DFT results

r2SCAN+rVV10 predicts that Sr2ZrHfO6 (strontium zirconium hafnium oxide) in Fm-3m, No. 225 (keeping the Sr2ZrTiO6 lattice) has a harmonic mean of the directional hole effective masses of 1.177 m_e.
LDA predicts that AuCl3 in P21/c (remark: doubtful) has a harmonic mean of the directional hole effective masses of 2.412 m_e.
r2SCAN gives orthorhombic barium disilicide (+1.5% biaxial strain in (010), no Poisson relaxation) a harmonic mean of the directional hole effective masses of 0.557 m_e, an energy difference ΔE with respect to the unstrained lattice of 2.831 meV atom⁻¹ and a ⟨σ∥⟩ (tension positive) of 1.059 GPa.
r2SCAN gives Sc3InAlN5 in R3m (at 2 GPa) a harmonic mean of the directional hole effective masses of 0.653 m_e.
PBEsol gives silver dicyanamide in Pnma, No. 62 ((001) plane strained biaxially by +3%) (remark: doubtful) a harmonic mean of the directional hole effective masses of 1.153 m_e.
LDA gives PbGe2SeTe2 in I4/mmm a harmonic mean of the directional hole effective masses of 0.201 m_e.
r2SCAN gives HfHgS2 (hafnium mercury sulfide) in R-3m, No. 166 a harmonic mean of the directional hole effective masses of 0.853 m_e.
r2SCAN gives Sc4TeSe5 in C2 (+3.6% uniaxial strain along [100]) a harmonic mean of the directional hole effective masses of 0.379 m_e, an energy difference ΔE with respect to the unstrained lattice of 7.272 meV atom⁻¹ and a stress along the uniaxial loading direction (positive for tension) of 2.598 GPa.
PBEsol gives Li3GaH6 (lithium gallium hydride) in C2/m, No. 12 a harmonic mean of the directional hole effective masses of 0.417 m_e.
SCAN predicts that HgTlN3O6 in R3, No. 146 (remark: doubtful) has a harmonic mean of the directional hole effective masses of 1.337 m_e.
r2SCAN+rVV10 predicts that SnSbSe in Pnna has a harmonic mean of the directional hole effective masses of 0.501 m_e.
r2SCAN predicts that Rb2TiWN4 (rubidium titanium tungsten nitride) in I-4, No. 82 ((001) plane strained biaxially by -1%) has a harmonic mean of the directional hole effective masses of 0.704 m_e, an energy difference ΔE with respect to the unstrained lattice of 1.160 meV atom⁻¹ and a ⟨σ∥⟩ (tension positive) of -1.013 GPa.
vdW-DF2 predicts that In3GaSe3S in R3m has a harmonic mean of the directional hole effective masses of 0.136 m_e.
r2SCAN+D3(BJ) gives LuVAsO in Pmma, No. 51 a harmonic mean of the directional hole effective masses of 1.213 m_e and a maximum site-projected spin moment of 2.072 Bohr magnetons.
LDA predicts that C2H2N2Se in Pnma, No. 62 has a harmonic mean of the directional hole effective masses of 2.757 m_e.
PBEsol predicts that AgAuZnSiS4 in I-4 (+1% biaxial strain in the (001) plane) (remark: doubtful) has a harmonic mean of the directional hole effective masses of 0.337 m_e.